DFT results

| Compound | System | Method | Remark | ¹⁷O quadrupolar coupling constant C_Q [MHz] |
|---|---|---|---|---|
| a-InGaZnO4 (cooling rate 3 K/ps) | O atom (bonded to 3 In and 1 Ga; 3.52 Å from the defect) at interstitial H (charge -1; as H on metal; nearest metals Ga at 1.6 Å, Zn at 2.0 Å, Zn at 2.4 Å, Ga at 3.1 Å and Zn at 3.1 Å) | HSE06 on r²SCAN geometries | such values missed their lab check; a learned potential made the glass; usually not the lowest form at this charge | 3.23 |